First-principles data

Crystal & System & Theory & Remark & O 1s BE shift (initial state only) vs. mean O BE of the defect-free film [eV] & Initial-state chemical shift of the O 1s XPS binding energy from the same atom's defect-free value [eV] \\
\hline
non-crystalline InGaZnO$_4$ formed by cooling at 3 kelvin per picosecond & O atom (bonded to 1 In, 1 Ga and 1 Zn; 2.92 Å from the defect) at interstitial H (charge -1; as H on metal; nearest metals In at 1.7 Å, Zn at 2.5 Å, Ga at 2.7 Å, Ga at 2.7 Å and Ga at 3.6 Å) & r²SCAN & not checked against measurements; a learned potential made the glass; usually not the lowest form at this charge; includes a lasting rearrangement of the glass; without the cell's charged background, about 0.2 eV higher per unit of positive charge; with the core hole its sign may differ & -0.40 & -0.12 \\